DD-PBE0 on HSE06 geometries run on hexagonal La2O3 (P-3m1), Cr on La's site, charge -1, spin 2, about C1 symmetry, nucleus: La with 7 O at 2.34 to 2.77 Å, 4.03 Å from the atom with the most spin (remark: hardly checked against measurements for such a metal; the isotropic part lacks core polarization) finished: ¹³⁹La isotropic hyperfine coupling constant = 1.60 MHz, anisotropic ¹³⁹La hyperfine coupling constant b (A∥ = a + 2b) = 0.27 MHz